Computed values

GeSSe (Cc) / GGA-PBE (remark: doubtful: it includes the strain energy of another functional's geometry) / configurational energy (I212121 ordering taken as zero) -0.881 meV/atom
ordered In₀.₅Ga₀.₅P₀.₅As₀.₅ (P1, #1), P1 configuration, 58% heteroatomic pairs / MACE-MPA-0 (machine-learned potential) / configurational energy (I212121 ordering taken as zero) 0.258 meV/atom
BeSiCO (Amm2) / r²SCAN (remark: doubtful: it includes the strain energy of another functional's geometry) / configurational energy (I212121 ordering taken as zero) 91.45 meV/atom
SnSSe (C2, #5), C2 ordered phase / MS2 (remark: doubtful: it includes the strain energy of another functional's geometry) / configurational energy (I212121 ordering taken as zero) 0.812 meV/atom
zinc-blende Si₀.₅Ge₀.₅ / optB88-vdW (remark: doubtful: it includes the strain energy of another functional's geometry) / configurational energy (I212121 ordering taken as zero) 9.039 meV/atom